First-principles data

r²SCAN gives LuTaGe (space group P4/nmm) a bulk modulus of 122 GPa.
r²SCAN predicts that Y4Sb3Se (space group R-3m) has a bulk modulus of 67 GPa.
r²SCAN predicts that Pd6S (space group P4/mmm) has a bulk modulus of 167 GPa.
r2SCAN+rVV10 gives alpha-BaZr(PO4)2 (space group C2/m) a bulk modulus of 61 GPa.
r²SCAN gives MnPt15Se16 (space group Fmm2) a bulk modulus of 105 GPa.
r²SCAN gives Li3Pd13 (space group Amm2) a bulk modulus of 143 GPa.
r2SCAN+rVV10 predicts that SrZnO2 (strontium zinc oxide) (space group Pnma) has a bulk modulus of 106 GPa.
r2SCAN+rVV10 gives ScAl2Ge (space group I4/mmm) a bulk modulus of 94 GPa.
r2SCAN+rVV10 predicts that BaZn2 (space group Imma) has a bulk modulus of 34 GPa.
r²SCAN gives Sc11Ga20MoO48 (space group F222) a bulk modulus of 183 GPa.
r²SCAN predicts that Li2La2Co15 (space group R-3m) has a bulk modulus of 124 GPa.
r²SCAN predicts that GdFe2SiC (space group Cmcm) has a bulk modulus of 138 GPa.
r²SCAN predicts that Na15Pb4 (space group I-43d) has a bulk modulus of 15 GPa.
r²SCAN predicts that DyFe2Al (space group P-3m1) has a bulk modulus of 100 GPa.
r²SCAN predicts that Ag4Ge (space group I4/m) has a bulk modulus of 98 GPa.
r²SCAN gives ordered Mg0.8Zn0.2Se (space group P2_1) a bulk modulus of 52 GPa.